Computed values

1. LaBi2O4Br (space group P4/mmm): r2SCAN+D3(BJ)-ATM (remark: without LO-TO splitting) top optical phonon 515 cm⁻¹
2. Ga2InScN4 (space group R-3m, no. 166), biaxially strained by +2.4% in the (0001) plane: sX-LDA theoretical band gap 2.11 eV
3. ScYO2S (space group P4mm, no. 99): SevenNet-l3i5+D3(BJ) (machine-learned potential) elastic constant C44 12.96 GPa, Poisson's ratio (Hill average) 0.357
4. CaMg2P2 (space group P-3m1): LDA elastic constant C13 33.39 GPa, elastic constant C33 105.7 GPa, elastic constant C44 52.26 GPa, Poisson's ratio (Hill average) 0.211, longitudinal speed of sound in a polycrystal 7.189 km/s, transverse speed of sound in a polycrystal 4.352 km/s
5. W3N2 (space group R-3c, no. 167): PBEsol density of states within about 0.2 eV of the Fermi level 0.475 states/eV per atom
6. K2GeBr4 (space group C2/m, no. 12), (001)-plane biaxial strain: +1%, cell clamped out of plane: r2SCAN mean distance to the nearest neighbour 2.972 Å, shortest distance from Ge to its first shell of neighbours 2.795 Å, longest distance from Ge to its first shell of neighbours 2.867 Å
7. Ga3Ni3Co3ZrHf2 (space group Imm2, no. 44): PBEsol density 10.43 g/cm³, mean distance to the nearest neighbour 2.583 Å, lattice constant a 4.233 Å, lattice constant b 12.70 Å, lattice constant c 5.983 Å, mean distance from Hf to its 8 nearest neighbours 2.587 Å
8. Cu2RuZr (space group P4/mmm, no. 123): OFR2 density of states within about 0.2 eV of the Fermi level 0.211 states/eV per atom, mean Fermi velocity 4.284 10⁵ m/s
9. orthorhombic barium disilicide: LDA theoretical band gap 0.82 eV [experiment: band gap 1.3 eV (orthorhombic, BaSi2 type, 300 K, indirect; one of two listed values)]
10. InAgAu4 (space group C2/m, no. 12): HSE06 theoretical band gap 0.00 eV
11. 2H-silicon carbide (space group P63mc, no. 186), sheared by +1.5% between the [1-100] and [0001] axes: PBEsol lowest optical phonon at the zone centre (negative if imaginary) 253.2 cm⁻¹, mean lattice thermal conductivity at 300 K 489.5 W/(m K), lattice thermal conductivity across the c axis at 300 K 510.4 W/(m K), lattice thermal conductivity along the c axis at 300 K 447.6 W/(m K), mean lattice thermal conductivity at 300 K with a single isotope of each element 553.5 W/(m K) [experiment: SiC (6H, P63mc): thermal conductivity 4.9 W/(cm K) (single crystal, in the basal plane, 300 K, n-type, N impurity 1e17 per cm3, longitudinal heat flow); unstrained SiC (4H, P63mc): thermal conductivity 345 W/(m K) (single crystal, along c, 300 K, semi-insulating); unstrained SiC (6H, P63mc): thermal conductivity 5 W/(cm K)]
12. CuIrV2 (space group P4/mmm, no. 123): PBEsol energy of formation -0.14 eV per atom
13. NiPdZrSi2 (space group I-4m2, no. 119): SCAN density of states within about 0.2 eV of the Fermi level 0.567 states/eV per atom
14. InMoTiC (space group P-6m2, no. 187): PET-OMAD-S (machine-learned potential) bulk modulus 147 GPa
15. NbTiPd2Cu2Al2 (space group P-4m2): r2SCAN resistivity from phonons at 300 K (in the basal plane) 37.71 μΩ cm, resistivity from phonons at 300 K (along c) 71.81 μΩ cm, electron-phonon coupling constant λ 0.427, electrons' mean free path at 300 K 4.802 nm
16. InAuTe2 (space group P1, no. 1), (001)-plane biaxial strain: +1.6%, cell clamped out of plane: DSH theoretical smallest direct gap 1.658 eV
17. Ga2CuAgO4 (space group P-6m2, no. 187), at 4.5 gigapascals: r2SCAN (remark: without LO-TO splitting) top optical phonon 765 cm⁻¹
18. LiZnPSe4 (space group I-4): PBEsol (remark: without LO-TO splitting) top optical phonon 428 cm⁻¹
19. ZnHgMg2Te3S (space group Cm, no. 8): M06-2X theoretical band gap 4.10 eV
20. Na2InSbBr6 (space group R3): rev-vdW-DF2 mean electron mass 0.92 electron masses
21. GaCu4Fe3 (space group P4/mmm, no. 123): SevenNet-0 (machine-learned potential) volume 12.0 Å³ per atom
22. InCuCa2S4 (space group I-42m, no. 121): PET-MAD-S 1.6 (machine-learned potential) shear modulus (Hill average) 8.52 GPa, Young's modulus (Hill average) 24.24 GPa, elastic constant C11 56.72 GPa, elastic constant C12 49.09 GPa, elastic constant C13 47.21 GPa, elastic constant C33 67.63 GPa
23. SnCuCo2 (space group P4/mmm, no. 123): MACE-MPA-0 (machine-learned potential) volume 13.1 Å³ per atom
24. Ag4CaAs2 (space group R-3m): r2SCAN volume 19.9 Å³ per atom